{"formula": "MoWIr4Al2", "sg": "No. 123", "case": "with the lattice vectors of MoWIr4Ga2", "xc": "r2SCAN", "mean nearest-neighbour distance [Å]": 2.647, "average Al-site bond length (12 nearest neighbors) [Å]": 2.684}
{"formula": "CaLa3Te4", "sg": "No. 65", "case": "with the lattice vectors of SrLa3Te4", "xc": "r2SCAN", "mean nearest-neighbour distance [Å]": 3.242, "average Ca-site bond length (6 nearest neighbors) [Å]": 3.222}
{"formula": "CsRb3Pb2Sb4", "sg": "No. 38", "case": "with the lattice vectors of CsRb3Pt2Sb4", "xc": "r2SCAN", "mean nearest-neighbour distance [Å]": 3.149, "average Pb-site bond length (4 nearest neighbors) [Å]": 3.154}
{"formula": "A-gadolinium oxide", "case": "[11-20], [1-100] shear strain component = +1.8%", "xc": "PBEsol", "mean nearest-neighbour distance [Å]": 2.294, "minimum distance from O to its nearest neighbors [Å]": 2.229, "longest center-to-vertex distance in the O coordination polyhedron [Å]": 2.604}
{"formula": "AuCuAgSn", "sg": "No. 40", "case": "with the lattice vectors of AuCuNiSn", "xc": "r2SCAN", "mean nearest-neighbour distance [Å]": 2.675, "average Ag-site bond length (12 nearest neighbors) [Å]": 2.783}
{"formula": "Y3Pd4As4", "sg": "No. 71", "case": "with the lattice vectors of Y3Co4As4", "xc": "r2SCAN", "mean nearest-neighbour distance [Å]": 2.483, "mean distance between the Pd site and its first-shell neighbors [Å]": 2.369}
{"formula": "Ga2AlAs3", "sg": "No. 22", "case": "with the lattice vectors of Ga2AlSb3", "xc": "PBEsol", "mean nearest-neighbour distance [Å]": 2.741, "average As-site bond length (6 nearest neighbors) [Å]": 2.917}
{"formula": "Fe13Ge3", "sg": "No. 221", "case": "uniaxial ε_[111] = +3%, ε_⊥ = 0", "xc": "PBEsol", "mean nearest-neighbour distance [Å]": 2.435, "minimum distance from Fe to its nearest neighbors [Å]": 2.420, "longest center-to-vertex distance in the Fe coordination polyhedron [Å]": 2.530}
{"formula": "MgFePd6", "sg": "No. 123", "case": "(001) in-plane biaxial strain of +2%, no out-of-plane cell relaxation", "xc": "PBEsol", "mean nearest-neighbour distance [Å]": 2.725, "minimum distance from Pd to its nearest neighbors [Å]": 2.704, "longest center-to-vertex distance in the Pd coordination polyhedron [Å]": 2.811}
{"formula": "MnZr3O8", "sg": "No. 166", "case": "with the lattice vectors of MnRh3O8", "xc": "rev-vdW-DF2", "mean nearest-neighbour distance [Å]": 1.962, "average Zr-site bond length (6 nearest neighbors) [Å]": 2.061}
{"formula": "HgCd2SnS4", "sg": "No. 65", "case": "with the lattice vectors of HgPb2SnS4", "xc": "r2SCAN", "mean nearest-neighbour distance [Å]": 2.904, "average Cd-site bond length (6 nearest neighbors) [Å]": 2.915}
{"formula": "Al4Zr2C5", "sg": "R-3m", "case": "+1.5% biaxial strain in the (10-10) plane, other dimensions held", "xc": "r2SCAN", "mean nearest-neighbour distance [Å]": 2.106, "minimum distance from Zr to its nearest neighbors [Å]": 2.370, "longest center-to-vertex distance in the Zr coordination polyhedron [Å]": 2.411}